L12 MnPt3 (Pm-3m) was studied in DFT (PBEsol) (remark: without LO-TO splitting), where its ω_max(Γ) equals 210 cm⁻¹.